Task: estimate the r2SCAN result for Mg3HfZr (space group P63mc).
Answer: Hf 5d electron count per atom (filled states) 3.4, band center ε_5d − E_F of occupied Hf states -1.39 eV, Zr 4d electron count per atom (filled states) 3.4 and band center ε_4d − E_F of occupied Zr states -1.31 eV

Q: What does r2SCAN give for Rh2Ta (space group C2/m)?
A: The ε_2^inter(3 eV) is 28 and the ε_2^inter(5 eV) is 14.

Task: estimate the r2SCAN result for As2BaGaLi (space group C2/m).
Answer: Ba 5p electron count per atom (filled states) 6.0, centre of gravity of the occupied Ba 5p states with respect to the top of the valence band -13.78 eV, Ga 4s electron count per atom (filled states) 1.1, centre of gravity of the occupied Ga 4s states with respect to the top of the valence band -6.95 eV, Ga 4p electron count per atom (filled states) 2.0 and As 4s electron count per atom (filled states) 1.6

Q: What does r²SCAN+rVV10 give for La3BiPN (space group P21/m)?
A: The ε_2^inter(3 eV) is 9.1 and the ε_2^inter(5 eV) is 7.0.

Q: What does r2SCAN give for HfY4Zn5 (space group P4/mmm)?
A: The Fermi-level density of states is 0.83 per eV per atom.

Q: What does r2SCAN give for Ba5Zn2Sn (space group I4/mcm)?
A: The total spin moment (SOC included) is 0.78 μB per formula unit.

Q: What does r2SCAN give for Al5Mg2Ta (space group I4/mmm) (remark: metallic, and in good metals electrons carry most of the heat)?
A: The Pugh's ductility index (B/G) is 1.93, the P-wave velocity V_P is 5.90 km/s, the sound velocity v_T (shear mode) is 3.27 km/s, the v_m is 3.64 km/s, the T_D is 421 K and the minimum lattice thermal conductivity is 1.0 W/mK.

Q: What does r²SCAN+rVV10 give for C7H8ClNO (space group P21/c)?
A: The first-neighbor distance r(H–N) is 1.05 angstrom, the first-neighbor distance r(C–H) is 1.08 angstrom, the first-neighbor distance r(C–O) is 1.22 angstrom, the minimum C–C interatomic distance is 1.37 angstrom and the first-neighbor distance r(H–Cl) is 2.00 angstrom.

Q: What does r2SCAN give for InLa2Mg (space group Fm-3m)?
A: The C_abs/V of a small sphere in water (400–700 nm) is 16 μm²/μm³ and the C_abs/V of a small sphere in water (700–1350 nm) is 4.4 μm²/μm³.

Task: estimate the r²SCAN+rVV10 result for Ac2BiS6Tl3 (space group C2/m).
Answer: Ac 6d electron count per atom (filled states) 1.8, Ac 5f electron count per atom (filled states) 0.5, centre of gravity of the occupied Ac 5f states with respect to the top of the valence band -3.16 eV, S 3p electron count per atom (filled states) 4.6 and centre of gravity of the occupied S 3p states with respect to the top of the valence band -2.00 eV

Task: estimate the r²SCAN shifted to the HSE06 gap result for CuMgV2O7 (space group P2/c).
Answer: long-wavelength index of refraction 2.04, electronic part of the relative permittivity (ε_el) 4.16, RI at 589 nm 2.11, long-wavelength birefringence 0.206, birefringence at 589 nm 0.241 and reciprocal dispersive power 21

Task: estimate the r²SCAN shifted to the HSE06 gap result for Ce2Cu2O2SeTe (space group P4mm).
Answer: long-wavelength index of refraction 2.57, electronic part of the relative permittivity (ε_el) 6.60, RI at 589 nm 2.75, long-wavelength birefringence 0.057, birefringence at 589 nm 0.076 and direct absorption onset at α = 1 μm⁻¹ 2.41 eV